SnSi2C3 [I-4m2], biaxial ε∥ = -2.4%, (001) plane by SCAN → average volume per atom 11.7 Å3/atom
La-Co-In compound La4CoIn [F-43m] by PBE → average volume per atom 29.5 Å3/atom